Computed values

- initially bare Si(100), with buckled dimers (p(2×2)), then modified (added F: 8.5 per nm²), recoil ejection of SiF2 from the surface, kick along the outward normal to the group SiF2 as a whole, which has 2 Si-Si bonds to the surface and whose Si lies 1.49 Å below the highest atom, 1.18 nm² cell at 0 K, one trajectory after a recoil of 5.12 eV: r²SCAN molecular dynamics (remark: may be off, as the trajectory didn't conserve energy well) rise of the SiF2 (at 14.58 fs) 0.55 Å, rise of the SiF2 (at 29.42 fs) 1.02 Å, rise of the SiF2 (at 50.17 fs) 1.50 Å, rise of the SiF2 (at 262.66 fs) 2.00 Å, rise of the SiF2 (at 377.07 fs) 2.52 Å, rise of the SiF2 (at 465.34 fs) 3.02 Å